{"compound": "CoCuAl2", "space_group": "P4/mmm", "method": "PET-OMat-S (machine-learned potential)", "remark": "without LO-TO splitting", "highest-frequency Γ mode without LO–TO splitting [cm^-1]": 354}
{"compound": "ordered Ga0.25Al0.75As", "space_group": "Cm, monoclinic", "system": "shear strain of +3% between the [001] and [010] directions", "method": "r²SCAN", "CBM effective mass [m₀]": 0.17}